{"formula": "Rh(cod)(a) → Rh(cyclo[CCH2CH2CHCHCH2CH2CH])(a) + H(a) on the Rh(100) facet", "case": "cod: 1,5-cyclooctadiene", "xc": "rev-vdW-DF2", "C–H distance in the transition state, breaking bond [angstrom]": 1.44, "modulus of the imaginary harmonic frequency of the transition structure on a rigid slab [cm-1]": 485, "q_ads(TS), net Bader charge [e]": -0.06, "zero-point energy contribution to the forward activation barrier [eV]": -0.23}
{"formula": "the reaction Ir(acac)3* → Ir(CH3C(O)CC(CH3)O)(acac)2* + H* on Ir(211) precovered with 5.5 O per nm²", "case": "1.82 nm² cell, acac: acetylacetonate", "xc": "rev-vdW-DF2", "remark": "the layer rearranges into a higher form than its reference, and a lower one may exist; the search may have missed a lower arrangement of the layer", "C–H distance in the transition state, breaking bond [angstrom]": 1.72, "modulus of the imaginary harmonic frequency of the transition structure on a rigid slab [cm-1]": 553, "q_ads(TS), net Bader charge [e]": 0.22, "zero-point energy contribution to the forward activation barrier [eV]": -0.21}